Q: What does HSE06 give for a neutral H interstitial in Pt12ScSn3 (space group P4/mmm) (32 atoms per supercell, pure elements as reference) (remark: doubtful: it includes the strain energy of another functional's geometry)?
A: The formation energy is 0.32 eV.